Computed values

- MoSi2-type Ti2Pd: HSE03 density of states within about 0.2 eV of the Fermi level 0.506 states/eV per atom, mean Fermi velocity 5.190 10⁵ m/s
- Mg2La4TlGaN2 (space group I4/mmm): DFT-PBEsol density of states within about 0.4 eV of the Fermi level 0.497 states/eV per atom, shear modulus (Hill average) 45.29 GPa, Young's modulus (Hill average) 112.9 GPa, highest zone-centre vibration of the computed cell 392.8 cm⁻¹, Poisson's ratio (Hill average) 0.247, longitudinal speed of sound in a polycrystal 4.500 km/s